Computed values

[r2SCAN+rVV10] C3H8O6P2Zn (P21/c): mean Bader charge (Zn) = 1.42 e, mean Bader charge (H) = 0.21 e, mean Bader charge (C) = -0.47 e, mean Bader charge (P) = 3.66 e, mean Bader charge (O) = -1.50 e
[r2SCAN+rVV10] Zn3AsBr3 (Pm): mean Bader charge (Zn) = 0.80 e, mean Bader charge (As) = -0.76 e, mean Bader charge (Br) = -0.55 e
[DFT (r2SCAN)] TiTa2Ru3 (P4/mmm): mean Bader charge (Ti) = 1.45 e, mean Bader charge (Ta) = 1.19 e, mean Bader charge (Ru) = -1.27 e
[DFT (r2SCAN)] Na2ZrGe2O7 (P-1): mean Bader charge (Na) = 0.89 e, mean Bader charge (Zr) = 2.75 e, mean Bader charge (Ge) = 2.47 e, mean Bader charge (O) = -1.35 e
[r2SCAN+rVV10] Cs2CaMgSb2 (P-4m2): mean Bader charge (Cs) = 0.69 e, mean Bader charge (Ca) = 1.36 e, mean Bader charge (Mg) = 1.46 e, mean Bader charge (Sb) = -2.10 e
[r2SCAN+rVV10] Mn5Te8 (C2/m): mean Bader charge (Mn) = 0.92 e, mean Bader charge (Te) = -0.57 e
[DFT (r2SCAN)] Ag12Zn2Ga5 (C2/m): mean Bader charge (Ag) = -0.16 e, mean Bader charge (Zn) = 0.34 e, mean Bader charge (Ga) = 0.24 e
[DFT (r2SCAN)] Tl3ScCr2Se6 (C2/m): mean Bader charge (Tl) = 0.57 e, mean Bader charge (Sc) = 1.80 e, mean Bader charge (Cr) = 1.28 e, mean Bader charge (Se) = -1.01 e
[DFT (r2SCAN)] ScMgIrCu (F-43m): mean Bader charge (Sc) = 1.58 e, mean Bader charge (Mg) = 1.59 e, mean Bader charge (Ir) = -2.40 e, mean Bader charge (Cu) = -0.77 e
[DFT (r2SCAN)] SrSc2Pd9 (R-3m): mean Bader charge (Sr) = 1.40 e, mean Bader charge (Sc) = 1.68 e, mean Bader charge (Pd) = -0.53 e
[DFT (r2SCAN)] Ta2FeGa3 (P63/mmc): mean Bader charge (Ta) = 0.70 e, mean Bader charge (Fe) = -0.32 e, mean Bader charge (Ga) = -0.36 e
[DFT (r2SCAN)] WCr4Ga (F-43m): mean Bader charge (W) = -0.23 e, mean Bader charge (Cr) = 0.06 e, mean Bader charge (Ga) = 0.01 e
[r2SCAN+rVV10] C10H12MnN2O8S2 (P21/c): mean Bader charge (N) = -1.35 e, mean Bader charge (H) = 0.29 e, mean Bader charge (Mn) = 1.59 e, mean Bader charge (C) = 0.18 e, mean Bader charge (O) = -1.38 e, mean Bader charge (S) = 3.42 e
[r2SCAN+rVV10] Tl2GdP2S7 (C2/m): mean Bader charge (Tl) = 0.70 e, mean Bader charge (Gd) = 1.96 e, mean Bader charge (P) = 1.52 e, mean Bader charge (S) = -0.91 e
[DFT (r2SCAN)] CaTi(PO4)2 (P-3m1): mean Bader charge (Ca) = 1.70 e, mean Bader charge (Ti) = 2.47 e, mean Bader charge (P) = 3.90 e, mean Bader charge (O) = -1.50 e
[DFT (r2SCAN)] Ca11Ga7 (Fm-3m): mean Bader charge (Ca) = 1.25 e, mean Bader charge (Ga) = -1.96 e
[r2SCAN+rVV10] C15H9NO4S (P-1): mean Bader charge (C) = 0.28 e, mean Bader charge (H) = 0.20 e, mean Bader charge (O) = -1.22 e, mean Bader charge (N) = -1.33 e, mean Bader charge (S) = 0.18 e
[DFT (r2SCAN)] BaInSn4 (F-43m): mean Bader charge (Ba) = 1.21 e, mean Bader charge (In) = 0.11 e, mean Bader charge (Sn) = -0.33 e
[DFT (r2SCAN)] KRhNp2S4 (Cmcm): mean Bader charge (K) = 0.82 e, mean Bader charge (Rh) = 0.02 e, mean Bader charge (Np) = 1.84 e, mean Bader charge (S) = -1.13 e
[DFT (r2SCAN)] ZnSc2Se4 (Fd-3m): mean Bader charge (Zn) = 0.89 e, mean Bader charge (Sc) = 1.81 e, mean Bader charge (Se) = -1.13 e
[r2SCAN+U] BaCe2O4 (Pnma): mean Bader charge (Ba) = 1.52 e, mean Bader charge (Ce) = 2.06 e, mean Bader charge (O) = -1.41 e
[r2SCAN+rVV10] KSbS2 (P2/c): mean Bader charge (K) = 0.82 e, mean Bader charge (Sb) = 1.19 e, mean Bader charge (S) = -1.01 e
[r2SCAN+rVV10] Ba5WN5 (C2/m): mean Bader charge (Ba) = 1.28 e, mean Bader charge (W) = 2.24 e, mean Bader charge (N) = -1.67 e
[r2SCAN+rVV10] SrGa2Te4 (I422): mean Bader charge (Sr) = 1.52 e, mean Bader charge (Ga) = 0.70 e, mean Bader charge (Te) = -0.73 e